According to DFT-r2SCAN, monoclinic SnGe4C (Cm) (-0.5% uniaxial strain along [001]) has a lattice constant a of 12.82 Å, a b-axis lattice constant of 3.829 Å, a unit-cell parameter c of 5.466 Å, a ρ of 5.737 g/cm^3, a mean NN distance of 2.207 Å and a shortest C–X distance (X in the first shell) of 1.991 Å.
At the DFT-r2SCAN level, orthorhombic CrMoAs2 (Pmc21) (at 8 GPa) shows a volume per atom of 14 Å³ per atom.
According to DFT-PBEsol, hexagonal Hf3Zr3PtSb2 (P-62m) (+0.5% biaxial strain in the (11-20) plane) has a calculated band-gap energy of 0.0 eV.
According to DFT-HSE06, monoclinic K3Ag2AuAs2 (P21/m) has an enthalpy of formation of -0.5 eV atom⁻¹.
At the DFT-HSE06 level, Rb4IrS4 (C2/m) (remark: not the ground state) shows an enthalpy of formation of -0.8 eV atom⁻¹.
At the M08-SO level, InAsS (C2/m) shows a calculated band-gap energy of 3.4 eV.
According to WC, CoPd2 (Immm) (+2.25% biaxial strain in the (001) plane) has a net spin moment of 0.9 μ_B/atom.
According to MVS, tetragonal Ag3BiSe4 (I-42m) (+2.4% biaxial strain in the (001) plane, other dimensions held) has a density of states within about 0.2 eV of the Fermi energy of 0.492 states/eV per atom.
At the RPA@r²SCAN level, trigonal RbLiGeF6 (P312) shows an enthalpy of formation of -2.9 eV atom⁻¹.
At the DFT (LDA) level, tetragonal K2CdSiTe4 (I-42m) (+2% biaxial strain in the (110) plane) shows a calculated direct gap Eg,dir of 1.069 eV.
At the MACE-MPA-0 (machine-learned potential) level, hexagonal V2Rh2GaAl (P-6m2) shows an enthalpy of formation of -0.5 eV atom⁻¹.
At the DFT-PBEsol level, tetragonal FeNiAg2 (P4mm) (on the lattice of FeNiCu2) shows a density of states within about 0.2 eV of the Fermi energy of 0.625 states/eV per atom, an avg. Fermi velocity vF of 3.924 10⁵ m/s, a spin polarization P close to the Fermi level of -39.75 %, a largest on-site spin moment of 2.276 μ_B, an E_MAE (easy axis > 0) of -0.035 meV/atom and a magnetocrystalline anisotropy energy density (positive for an easy axis) of -0.509 MJ/m³.
According to DFT-HSE06, HfTaZr2Ge2 (P4mm) has a B0 of 141 GPa.
At the DFT-HSE06 level, trigonal NbTi2Si2C5 (P3m1) shows a volume per atom of 12 Å³ per atom.
According to SOGGA, rhombohedral K3AlF6 (R-3) has an enthalpy of formation of -3.1 eV atom⁻¹. In experiments on K3AlF6 (I41/a), the formation enthalpy is -3326.3 kJ/mol (298 K).
According to WC, a two-dimensional (2D) nanosheet of VOCl (+4.8% biaxial strain in its plane) has a density of states within about 0.2 eV of the Fermi energy of 0.871 states/eV per atom, a spin polarization P close to the Fermi level of 100 % and a largest on-site spin moment of 1.554 μ_B.